Computed values

Within PET-MAD-S 1.6 (machine-learned potential), rhombohedral AlB$_{3}$P$_{4}$ (R3m) is found to have a lowest optical phonon at the zone centre (negative if imaginary) of 108.9 cm⁻¹.